| formula | case | method | remark | result |
|---|---|---|---|---|
| amorphous form of InGaZnO4 | H atom (of a hydroxyl; nearest O at 0.975 and 1.82 Å; its O has Ga at 1.97 Å (which has 5 O), In at 2.15 Å (6 O)) at interstitial H (charge -1; as a hydroxyl; nearest metals Zn at 2.2 Å, Zn at 2.3 Å, Ga at 2.4 Å, In at 2.7 Å and In at 3.0 Å) | DFT-r2SCAN | such values missed their lab check, which had only other elements; a learned potential made the glass; it may ionize in a larger cell; metals trap two of the electrons, and in HSE06 such forms are almost never as stable as charge +1; includes a lasting rearrangement of the glass | quadrupole coupling C_Q of ²H 0.258 MHz; field-gradient asymmetry η 0.06 |
| α-cristobalite SiO2(101) with 4.9 single silanols per nm² | reaction O-H* + SiMe3(OMe) + NH3 → O-SiMe3* + MeOH + NH3 (first ligand exchange), 1.63 nm² cell | r2SCAN+rVV10 | not checked against measurements | co-adsorption energy of both molecules before reaction (negative if bound) -1.54 eV; reaction energy (from the separated reactants to the separated products) -0.33 eV; reaction energy (from the separated reactants to the separated products, at the best site found) -0.45 eV; reaction energy (from the separated reactants to the adsorbed products, before desorption) -1.49 eV; desorption energy of both gaseous products 1.15 eV |